homogeneous gas-phase protolytic reaction between NbI5 and N2H4 producing Nb(NH2NH)I4 and HI / transition-state theory with Eckart tunneling on PBE0-D3(BJ)//ωB97X-D3(BJ) (remark: the same calculation in ωB97M-V missed its lab check on rates; overstated, as the saddle lies below the reactants) / log10 of the rate constant in cm³ molecule⁻¹ s⁻¹ (100 °C, high-pressure limit) -9.5 / log10 of the rate constant in cm³ molecule⁻¹ s⁻¹ (200 °C, high-pressure limit) -10.3 / log10 of the rate constant in cm³ molecule⁻¹ s⁻¹ (300 °C, high-pressure limit) -11.2 / log10 of the rate constant in cm³ molecule⁻¹ s⁻¹ (400 °C, high-pressure limit) -11.9
atomic O adsorbed on bare rutile SnO2(110), surface concentration 0.78E14 cm-2 / r²SCAN+rVV10 / net Bader charge on the adsorbate -0.55 e / vacuum level shift on adsorption 0.07 eV / magnitude of the adsorbate's Hirshfeld spin moment 0.00 μB
substitutional N at the O site in low-density amorphous InGaZnO4 (ρ = 5.53 g/cm³), averaged over sites / HSE06 (relaxed in HSE06) (remark: a learned potential made the glass; not checked against measurements, and a related check on crystals missed; the RPA puts such levels lower in energy) / transition level below conduction band (+1/-1) 0.90 eV
Au1 Ga1 Li2 (F-43m), r2SCAN-relaxed structure / LAK + Boltzmann transport with a constant mean free path (remark: the same calculation in r2SCAN missed its lab check) / apparent carrier density from the size of the mean Hall coefficient at 295 K 11.3 ×10²² cm⁻³ / Hall mobility at 295 K per nm of mean free path 0.619 cm²/(V s)
bare Ru(0001) slab, surface Ru atom (bonded to 9 Ru, and to Si of the adsorbate; level with the adsorbate-free surface's top heavy atom) beside reacted SiMeCl3 (split into CH3Cl2Si (on Ru) and Cl (on Ru)), areal coverage of 0.99 per square nanometer / RPBE ΔSCF on r²SCAN+rVV10 geometries (remark: its lab check passed, but had no case like this; other products may be lower) / core-level Ru 3d5/2 binding energy (from the Fermi level, calibrated to one measured line) 279.59 eV / core-level Ru 3d5/2 binding-energy shift (relative to the substrate's own line) -0.40 eV
bare Mo(110), Si atom (in SiH2; bonded to 2 H, and to 4 Mo of the surface) of the adsorbed product of the step SiH2Cl* → SiH2* + Cl* (earlier: SiH2Cl2 dissociates at its bond to Cl), coverage 0.89 per nm² / PBEsol ΔSCF on r²SCAN+rVV10 geometries (remark: not checked against measurements; the product may have lower forms) / core-level Si 2p3/2 binding-energy shift (relative to Si bonded to 2 H and 2 Cl in gaseous SiH2Cl2, after adding the adsorbate-free surface's work function) -4.71 eV
Si at the fcc Cu Σ9 (221)[1-10] symmetric tilt GB, Γ = 1/0.77 atoms/nm² / RPBE (remark: only its sign in r2SCAN was checked against measurements) / Rice-Wang change in the work of separation per solute atom (negative if embrittling) (solute at its most stable site on either fracture surface) -0.05 eV
Si2Cl6 on Ge(100)-(2×1) with each dimer atom capped by a single Cl, intact molecule, surface coverage 0.78 nm^-2 / r²SCAN+rVV10 (remark: not checked against measurements) / adsorption energy (negative if bound) -0.39 eV
an isolated pair of neutral Se and Mo atoms, lowest electronic state found, spin-unrestricted / scalar-relativistic r²SCAN / net number of unpaired spins (0.8 Å apart) 0.00 / net number of unpaired spins (0.9 Å apart) 0.00 / net number of unpaired spins (1 Å apart) 0.00 / net number of unpaired spins (1.1 Å apart) 0.00 / net number of unpaired spins (1.3 Å apart) 2 / net number of unpaired spins (1.8 Å apart) 4
Cl-substituted NiAl(100) (Al-terminated, one Al → Cl, site depth 2.9 Å) / RPBE on rescaled rev-vdW-DF2 geometries (remark: the same calculation in rev-vdW-DF2 missed its lab check on pure metals; run without spin, though it may be magnetic) / segregation energy (from the like site 5.7 Å deep, negative if this site is favored) -0.49 eV
HfF4 surface with (100) orientation, ligand transfer F* + TiCl4 → Cl* + TiFCl3, which hands Cl to a top Hf atom (originally bonded to 6 F), cell area 1.52 nm² / r²SCAN+rVV10 (remark: the saddle may be that of another motion) / zero-point correction to the activation barrier (from the adsorbed state) -0.01 eV / zero-point correction to the transition-state energy (relative to the separated reactants) 0.03 eV
In1 P1, zirconium dopant on an indium site (Zr_In), charge +1, atom: In with 4 P at 2.55 to 2.60 Å, 4.2 Å from the defect / PBEsol ΔSCF on r²SCAN geometries (remark: such values missed their lab check, which had only other elements; one k-point can split like atoms by about 0.3 eV) / core-level In 3d binding-energy shift (relative to the perfect crystal) 0.26 eV
yttrium-doped wurtzite Al0.75Sc0.25N (8.33% of cation sites), (0001) film, -3% biaxial strain, one Al32Sc12Y4N48 SQS / DFT-LDA (remark: not checked against measurements) / static permittivity perpendicular to c (at fixed strain) 9.91 / static permittivity along c (at fixed strain) 12.26
O-deficient orthorhombic Pca2_1 ZrO2 with uncompensated vacancies on 3.12% of the O sites, epitaxial (111) film, in-plane biaxial strain of -2%, Zr32O62 supercell / DFT (PBEsol) (remark: not checked against measurements) / mean static permittivity (at fixed strain) 24.9 / static permittivity normal to the film (at fixed strain) 26.4 / mean optical permittivity 6.07 / static permittivity along the long axis a (at fixed strain) 21.9 / static permittivity along b (at fixed strain) 26.5 / static permittivity along the polar axis c (at fixed strain) 26.3
Si(CH3)2(OC(CF3)(CHC(CF3)(O)))* → Si(CH3)(OC(CF3)(CHC(CF3)(O)))* + CH3* on the Ir(111) surface / r²SCAN+rVV10//rev-vdW-DF2 (remark: the same calculation in rev-vdW-DF2 missed its lab check) / activation barrier from the adsorbed reactant 0.35 eV
N_i at the Al3Sc(111)/Ti(0001) CSL interface, interfacial solute density of one atom per 0.87 nm², 1:4 surface cells in coincidence at 0°, titanium layer strained by -1.6% and -1.6% / RPBE (remark: the same calculation in r2SCAN missed its lab check; an idealized interface, with no sites tried inside the Ti; a lower, rearranged form isn't counted; the conductor would break within itself first) / Rice-Wang change in the work of separation per solute atom (negative if embrittling) (solute on the Ti fracture surface) -0.94 eV
gas-phase reaction ZnMe(tBu) → ZnHMe + Me2C=CH2 / r²SCAN-D4//PBE0-D3(BJ) (remark: not checked against measurements) / reaction enthalpy at 298 K 71.0 kJ/mol
dried a-SiO2 with strained, exposed Si atoms and 1.4 free OH groups per nm², C atom (bonded to 3 H and C) of intact adsorbed Si(nPr)(OMe)3, areal coverage of 0.69 per square nanometer / r²SCAN+rVV10 (remark: one small patch, and a learned potential made the glass; the surface is metastable, as it has a lower form) / bond length C-H 1.09 Å / bond length C-C 1.52 Å / height above the adsorbate-free surface's top heavy atom 2.8 Å
amorphous fluorinated silicon oxide (SiOF) with 7 at.% fluorine (simulation cell Si36F8O68), reaction Si-O + H2O → Si-OH + H-O of one molecule with one Si-O bond, for one representative 1.63 Å Si–O bond, attacked Si coordinated by 4 O, leaving O by 2 Si, Si–O–Si angle 130° / PBE0-D3(BJ) on r²SCAN+rVV10 geometries (remark: the same calculation in r2SCAN+rVV10 missed its lab check on reaction energies; the glass is a bond-switching model) / reaction energy (from the free gas and the empty glass, negative if favourable) 0.37 eV
HF-facilitated hydrolytic rupture of the boron–fluorine bond of [B(OH)2F-F]⁻ under aqueous conditions, 3 more waters included explicitly, 1 mol dm⁻³ etchant, proceeds dissociatively / ωB97M-V/SMD//B3LYP-D4 (remark: this method missed its lab check) / Gibbs energy barrier at 25 °C (largest rise from the reactants or any minimum reached first) 61.0 kJ/mol / log10 of the Eyring rate per bond in s⁻¹ (25 °C, 1 mol/L of etchant) 2.1 / log10 of the second-order Eyring rate constant per bond in L mol⁻¹ s⁻¹ (25 °C, dilute limit) 2.1
MgAlSi (Pnma), (010) top surface, current in that plane and perpendicular to [100], single crystal with fully diffuse surfaces / r²SCAN + a Boltzmann size-effect model (remark: not checked against measurements; its bulk resistivity comes from a calculation that missed its lab check) / thin-film resistivity at 295 K (5 nm thick) 27.8 μΩ cm / thin-film resistivity at 295 K (10 nm thick) 19.8 μΩ cm / thin-film resistivity at 295 K (20 nm thick) 15.1 μΩ cm
amorphous In-Ga-Zn oxide (In:Ga:Zn = 2:1:1), O atom (bonded to 2 Ga and 2 Zn at 1.89 to 2.05 Å), defect-free, quenched sample 4 / r2SCAN meta-GGA (remark: such values missed their lab check; a learned potential made the glass; the sign means little, as η is near 1) / quadrupole coupling C_Q of ¹⁷O -2.77 MHz / field-gradient asymmetry η 0.97
clean Si0.5Ge0.5(001)-2×1, strained to the lattice of Si (−2.0%), reaction PH3(g) → PH2* + H* (dissociative adsorption) at the two atoms of one dimer (bare Ge and bare Ge), 2.36 nm² cell / r²SCAN+rVV10 (remark: one random arrangement of the alloy) / zero-point correction to the transition-state energy (relative to the separated reactants) -0.02 eV / zero-point correction to the reaction energy (from the separated reactants to the product) 0.04 eV
Si, divacancy (V2) (V_Si–V_Si), total magnetic moment 1 μB for q = +1 and 0 μB for q = 0 / DD-r²SCAN (remark: may be a broken-symmetry spin state; such values missed their lab check) / relaxation energy (charge +1, from the geometry of charge 0) 0.06 eV / Huang Rhys factor (charge +1, from the geometry of charge 0) 4.0 / effective phonon energy (charge +1, along the +1/0 configuration coordinate) 15 meV / relaxation energy (charge 0, from the geometry of charge +1) 0.08 eV / Huang Rhys factor (charge 0, from the geometry of charge +1) 4.5 / effective phonon energy (charge 0, along the +1/0 configuration coordinate) 18 meV
the gas-phase dissociation IrMe(CO)2 → IrMe(CO) + CO / ωB97M-V//ωB97X-D3(BJ) (remark: not checked against measurements) / bond dissociation energy at 0 K 1.97 eV
amorphous Si3N4 surface with 4.3 F/nm² and 4.3 NH/nm², etch step (*N)3SiF + HCl(g) → (*N)2SiClF + *NH (HCl breaking the Si-N back bond), 1.16 nm² slab cell, reaction at the Si with starting bonds of 1.58 Å to F and 1.73, 1.77 and 1.80 Å to N, of which the 1.77 Å one is cleaved / RPBE//r²SCAN+rVV10 (remark: r2SCAN+rVV10 missed its lab check on barriers; a higher saddle may lie on the way; its edge-sharing tetrahedra may be unusually reactive; one patch of a glass that a learned potential made; one site of one small amorphous model; the saddle covers only a later part of the step; the surface is metastable, as it has a lower form) / activation barrier (from the adsorbed state) 1.17 eV / transition-state energy (relative to the separated reactants) 1.11 eV
amorphous phase of Hf2Si2O5N2, reaction Hf-N + NH3 → Hf-NH2 + H-N of one molecule with one Hf-N bond, 3-bond average, typical sites / rev-vdW-DF2 on r²SCAN+rVV10 geometries (remark: the same calculation in r2SCAN+rVV10 missed its lab check on reaction energies; a learned potential made the glass; the search is unsure in glasses with a metal; at some sites the attacked bond doesn't fully break; at some sites it includes a lasting rearrangement of the glass) / reaction energy (from the free gas and the empty glass, negative if favourable) 0.64 eV
N vacancy in the near-interface region of SiO2 on polar-face GaN, depth 1.3 Å in GaN, interface 1 = Ga-polar (0001) GaN meeting SiO2, 4 Ga nearest neighbours / HISS (remark: one site in one model; shallow levels aren't counted; the defect moves or rebonds away from this site; includes a wider rearrangement of the stack) / stable charge with the Fermi level at the VBM of GaN 3 e / stable charge with the Fermi level at the CBM of GaN -1 e
an adatom of Ge on free-standing monolayer 2H-MoS2 / r²SCAN+rVV10 (remark: not checked against measurements) / binding energy of the free neutral atom to the sheet (positive if bound) 1.35 eV
perovskite SrTiO3, (111) film clamped to the lattice of SrRuO3, space group Cc, pseudocubic axes a ≤ b ≤ c, single domain at 0 K and fixed strain / r²SCAN+rVV10 with PBEsol's Born charges and ε∞ (remark: this method missed its lab check; functionals disagree on whether it's polar; seems to include a switch that may be irreversible; the cell is polar, so this may be a frozen ferroelectric's response; omits the quantum motion that keeps real SrTiO3 non-polar) / permittivity between fields of ±1 MV/cm (normal to the film) 310 / polarization induced by 1 MV/cm (normal to the film, in the stiffer sense) 10.89 μC/cm² / energy density stored at 1 MV/cm (normal to the film, in the stiffer sense) 4.49 J/cm³
N1 Ti1 (Fm-3m), unsupported nanowire of diameter 0.48 nm with its axis along [111], made, Ti7N7 per period, 14 atoms in total / RPBE on rescaled r²SCAN geometries / density of states at the Fermi level 0.523 states/(eV atom)
one Li atom on free-standing pristine monolayer 1T-ZrS2, where it lands, in a periodic sheet of 48 atoms / HSE06+rVV10 on r²SCAN+rVV10 geometries (remark: the spin state depends on the k-mesh) / highest filled level relative to the vacuum (on the atom's side) -4.94 eV / lowest empty level relative to the vacuum (on the atom's side) -4.69 eV